Calculations on the reaction OH* + BuSH → SBu* + H2O (BuSH = butanethiol) on amorphous InGaZnO₄ with 6.9 OH per 100 Å² of surface (A = 1.16 nm², P = 10 Pa) with transition-state theory on r²SCAN+rVV10 (remark: this method missed its lab check on sticking probabilities; one patch of a glass that a learned potential made; the slab has a lower form) yield a kB T² d ln k/dT for the reaction from the adsorbed state at 250 °C of 0.21 eV, a log10(A / s⁻¹) for the reaction from the adsorbed state at 250 °C of 12.6, a decadic logarithm of the rate coefficient in s⁻¹ for reaction out of the adsorbed state at 250 °C of 10.6 and a log10 of the reaction probability per surface collision at 250 °C of -0.1.

Calculations on fcc Cu(111) / ≈10 Å melt-quenched a-W₂C / fcc Cu(111) (lowest-energy one of 3 small samples, layers from the bottom up, close-packed rows in parallel, electrodes twinned) with RPBE (remark: the same calculation in r2SCAN missed its lab check; a learned potential made the glass) yield a rigid-separation work at the weakest cleavage plane of 2.25 J m-2, a relaxed work of separation at the weakest rigid cut of 2.06 J m-2, a rigid W_sep between the lower Cu and the W₂C of 2.57 J m-2 and a rigid W_sep of the interface between W₂C and upper Cu of 2.65 J m-2.

With hybrid DFT (HSE06), we obtain for Nb on Mo's site beside O on S's site in free-standing monolayer 2H-MoS2 (remark: a lower bound, as the guest's own compounds aren't counted; not checked against measurements) an energy of formation of the uncharged defect in molybdenum-rich conditions, with niobium referred to body-centred cubic Nb and oxygen to gaseous O₂ of -3.15 eV and an energy of formation of the uncharged defect in sulfur-rich conditions, with niobium referred to body-centred cubic Nb and oxygen to gaseous O₂ of -4.61 eV.

With DFT (r2SCAN), we obtain for interstitial C near the interface of SiO2 on the polar faces of 4H-SiC (0.5 Å into the 4H-SiC from interface 1, the Si face, (0001), of 4H-SiC against SiO2, bonded to 2 C + 1 Si at charge +2, bonded to 1 C + 3 Si at charge -2) (remark: one site in one model; a lower state of another sort isn't counted; the same calculation in HSE06 missed its lab check) a U_eff (q = 0) of 1.13 eV.

Calculations on Ru(0001) with adsorbed cyclo-C(CH₃)CH₂CH₂CH₂CH₂ with r²SCAN+rVV10//rev-vdW-DF2 (remark: the same calculation in rev-vdW-DF2 missed its lab check) yield an energy of formation from CH₄(g) and H₂(g) of 4.18 eV.

Calculations on an In atom (bonded to 5 O at 2.04 to 2.30 Å) in amorphous InGaZnO_x (In/Ga/Zn molar ratio 2/2/1) (quenched, defect-free, sample ID 5) with HSE06 on r²SCAN geometries (remark: such values missed their lab check, which had only other elements; a learned potential made the glass) yield a ¹¹⁵In C_Q of -154 MHz.

Calculations on the gas-phase electron-impact dissociative ionization RuI(CO) + e⁻ → I⁺ + Ru(CO) + 2e⁻ with PBE0-D3(BJ)//ωB97X-D3(BJ) (remark: not checked against measurements; includes a large, rough spin-orbit shift; a ground state's spin is unsure) yield a thermochemical onset at 0 K of 12.88 eV.

Calculations on a surface Si atom (bonded to H and 2 Si, and to O of the adsorbate; 0.1 Å above the adsorbate-free surface's top heavy atom) beside reacted CO2 (inserted into a surface Si-Si bond) on Si(100)-(2×1) with two H atoms per dimer, one at each end (adsorbate coverage of 0.85 per nm²) with r²SCAN+rVV10 (remark: other products may be lower) yield a bonded Si–H distance of 1.49 Å, an internuclear distance of the silicon-silicon bond of 2.35 Å and a silicon–oxygen bond distance to the adsorbate of 1.67 Å.